Simulation summary

α-cristobalite SiO2(101) surface with a single-silanol density of 4.9 nm⁻², reaction O-Si(nPr)Cl2* + H → O-Si(nPr)Cl* + HCl (ligand's removal by a hydrogen atom; following O-H* + Si(nPr)Cl3 → O-Si(nPr)Cl2* + HCl; the grafted Si is bonded to one O of the surface), 1.63 nm² cell by ωB97M-V//r²SCAN+rVV10 with a CCSD(T) cluster correction (remark: not checked against measurements) -> energy of adsorption before reaction, with negative values for bound states 0.00 eV, reaction energy from separated reactants to separated products 0.48 eV, reaction energy from separated reactants to adsorbed products, before desorption 0.20 eV, desorption energy E_des (gaseous product) 0.29 eV
(110)-oriented silicon in which every top surface atom carries one F atom, etch step (*Si)(*SiF)SiF2 + HF(g) → (*Si)SiF3 + *SiHF (HF breaking the Si-Si chain bond; once the site has reacted with 1 F2), 1.25 nm² cell by HSE06-D3(BJ)//r²SCAN+rVV10 with a ωB97M-V cluster correction (remark: not checked against measurements) -> energy change on adsorption of the intact reactant (negative if bound) -0.27 eV, product energy minus the sum of the isolated reactant energies -1.16 eV